DFT results

PBEsol + Boltzmann transport gives L10 MgIn (remark: the same calculation in r2SCAN missed its lab check) a phonon-limited electrical resistivity along a at 373 K of 6.10 μΩ·cm, a phonon-limited electrical resistivity along c at 373 K of 7.60 μΩ·cm and a phonon-limited electrical resistivity at 373 K, averaged over directions of 6.53 μΩ·cm.